Computed values

Calculations on In4Ge2TeS (space group I-4) with DFT (LDA) yield a formation energy referenced to the I-42d phases of In₂GeTe and In₂GeS of 14.93 meV/atom and a frequency of the highest optical mode at Γ in the computed cell of 245.5 1/cm.